We ran r2SCAN on Ce2Mo3O12 [P-42_1m, no. 113] (remark: the magnetic order is undecided) and found that its net magnetic moment is 0.12 μB per atom.
We ran r2SCAN+rVV10 on AlHf4N2Pb2 [P-6m2, no. 187] (no spin) and found that its volume is 18.7 Å³ per atom.